lithium magnesium germanide LiMg3Ge8 [R-3m] / GGA-PBEsol / cell volume per atom: 20.3 Å^3/atom